DFT results

- SnGe5Se5Te (space group P2/m, monoclinic): SCAN+rVV10 optical reflectance for 589 nm light 75.40 %, refractive index at 589 nm 4.038, extinction coefficient κ (λ = 589 nm) 6.347, refractive index at 193 nm 0.838, extinction coefficient κ (λ = 193 nm) 1.227
- Cd5Al2 (space group I4/mmm), at 2.5 GPa: PBEsol optical reflectance for 589 nm light 82.12 %, refractive index at 589 nm 2.301, extinction coefficient κ (λ = 589 nm) 6.370, refractive index at 193 nm 0.175, extinction coefficient κ (λ = 193 nm) 1.740
- TiW2Mn (space group P4/nmm), +2.4% biaxial strain in the (001) plane: r2SCAN optical reflectance for 589 nm light 56.98 %, refractive index at 589 nm 4.047, refractive index at 193 nm 1.166, extinction coefficient κ (λ = 193 nm) 2.988
- UAu2Si2 (uranium gold silicide) (space group I4/mmm, tetragonal): optB88-vdW optical reflectance for 589 nm light 53.40 %, refractive index at 589 nm 3.662, extinction coefficient κ (λ = 589 nm) 3.115, refractive index at 193 nm 1.542, extinction coefficient κ (λ = 193 nm) 2.298
- Cr3Si-type trimolybdenum silicide, (001)-plane biaxial strain: -3%: PBEsol optical reflectance for 589 nm light 55.88 %, refractive index at 589 nm 4.097, extinction coefficient κ (λ = 589 nm) 3.341, refractive index at 193 nm 1.798, extinction coefficient κ (λ = 193 nm) 2.597
- YPd2Ge2 (yttrium palladium germanide) (space group I4/mmm, tetragonal): LAK optical reflectance for 589 nm light 46.02 %, refractive index at 589 nm 1.877, extinction coefficient κ (λ = 589 nm) 2.373, refractive index at 193 nm 1.720, extinction coefficient κ (λ = 193 nm) 1.861
- intermetallic Hf2Ni4ZnGa (space group P-3m1, trigonal), +1.6% [1-100] uniaxial strain, lateral dimensions fixed: r2SCAN optical reflectance for 589 nm light 46.73 %, refractive index at 589 nm 2.627, extinction coefficient κ (λ = 589 nm) 2.564, refractive index at 193 nm 1.385, extinction coefficient κ (λ = 193 nm) 2.189
- In5BAs6 (space group Pm, monoclinic), (001)-plane biaxial strain: +1%: r2SCAN optical reflectance for 589 nm light 37.16 %, refractive index at 589 nm 3.763, extinction coefficient κ (λ = 589 nm) 1.127, refractive index at 193 nm 1.232, extinction coefficient κ (λ = 193 nm) 2.461
- CdGaSiN3 (space group Cc, monoclinic): HSE06+BSE optical reflectance for 589 nm light 17.35 %, refractive index at 589 nm 2.428
- Co2NiAl3 (space group P4/mmm): r2SCAN optical reflectance for 589 nm light 46.94 %, refractive index at 589 nm 2.486, extinction coefficient κ (λ = 589 nm) 2.567, refractive index at 193 nm 2.450, extinction coefficient κ (λ = 193 nm) 2.200
- Mn3MoO6 (manganese molybdenum oxide) (space group R-3, rhombohedral): r2SCAN (remark: doubtful: two programs disagree under PBEsol) optical reflectance for 589 nm light 10.47 %, refractive index at 589 nm 1.684, extinction coefficient κ (λ = 589 nm) 0.566, extinction coefficient κ (λ = 193 nm) 1.156
- intermetallic Ir3PtAl4 (space group P2/m, monoclinic): PBEsol optical reflectance for 589 nm light 52.68 %, refractive index at 589 nm 2.939, extinction coefficient κ (λ = 589 nm) 3.054, refractive index at 193 nm 2.260, extinction coefficient κ (λ = 193 nm) 1.907
- Rb2TeO2F4 (space group I4/m), -2.25% uniaxial strain along [100]: PBEsol optical reflectance for 589 nm light 5.628 %, refractive index at 589 nm 1.622, extinction coefficient κ (λ = 589 nm) 0.000, refractive index at 193 nm 1.504
- MgCd2Zn2O5 (magnesium cadmium zinc oxide) (space group I-4m2, tetragonal), (001)-plane biaxial strain: +1.6%: HSE06 optical reflectance for 589 nm light 16.18 %, refractive index at 589 nm 2.336, extinction coefficient κ (λ = 589 nm) 0.140, refractive index at 193 nm 1.894, extinction coefficient κ (λ = 193 nm) 0.415
- TiSnPtSe6 (titanium tin platinum selenide) (space group P3m1, trigonal), +1% [1-100] uniaxial strain: rev-vdW-DF2 optical reflectance for 589 nm light 46.48 %, refractive index at 589 nm 3.479, extinction coefficient κ (λ = 589 nm) 2.437, refractive index at 193 nm 1.378, extinction coefficient κ (λ = 193 nm) 2.129
- Ag5F4I (space group I4/m), on the lattice of Ag5F4Br: PBEsol optical reflectance for 589 nm light 29.94 %, refractive index at 589 nm 3.268, extinction coefficient κ (λ = 589 nm) 0.664, refractive index at 193 nm 1.602, extinction coefficient κ (λ = 193 nm) 0.996
- D0a MoNi3: r2SCAN optical reflectance for 589 nm light 64.27 %, refractive index at 589 nm 4.895, extinction coefficient κ (λ = 589 nm) 4.477, refractive index at 193 nm 0.989, extinction coefficient κ (λ = 193 nm) 2.108
- Na2RbAsF6 (space group Fm-3m, cubic): r2SCAN optical reflectance for 589 nm light 4.364 %, refractive index at 589 nm 1.528, extinction coefficient κ (λ = 589 nm) 0.000, refractive index at 193 nm 1.080, extinction coefficient κ (λ = 193 nm) 0.090
- LaPd4Si (lanthanum palladium silicide) (space group Cmmm, orthorhombic): PBEsol optical reflectance for 589 nm light 60.29 %, refractive index at 589 nm 2.253, extinction coefficient κ (λ = 589 nm) 3.480, refractive index at 193 nm 1.420, extinction coefficient κ (λ = 193 nm) 1.535
- intermetallic Ta5AgIn4 (space group P4/mmm, tetragonal), pressure: 16 GPa: r2SCAN (remark: doubtful) optical reflectance for 589 nm light 59.49 %, refractive index at 589 nm 2.362, extinction coefficient κ (λ = 589 nm) 3.467, extinction coefficient κ (λ = 193 nm) 2.365
- intermetallic La3Cu4Sn4 (space group I-43m, cubic): r2SCAN optical reflectance for 589 nm light 57.69 %, refractive index at 589 nm 2.820, extinction coefficient κ (λ = 589 nm) 3.474, refractive index at 193 nm 0.984, extinction coefficient κ (λ = 193 nm) 1.929
- RuAl3 (space group P63/mmc): PBEsol optical reflectance for 589 nm light 35.92 %, refractive index at 589 nm 3.317, extinction coefficient κ (λ = 589 nm) 1.438, refractive index at 193 nm 1.493, extinction coefficient κ (λ = 193 nm) 3.186
- TaP (space group Cmcm), +1% biaxial strain in the (001) plane: r2SCAN optical reflectance for 589 nm light 49.65 %, refractive index at 589 nm 3.337, extinction coefficient κ (λ = 589 nm) 2.775, refractive index at 193 nm 2.182, extinction coefficient κ (λ = 193 nm) 2.496
- TaNbRh6 (space group P4/mmm), -1.5% biaxial strain in the (001) plane: r2SCAN optical reflectance for 589 nm light 63.45 %, refractive index at 589 nm 5.069, extinction coefficient κ (λ = 589 nm) 4.317, refractive index at 193 nm 0.880, extinction coefficient κ (λ = 193 nm) 2.442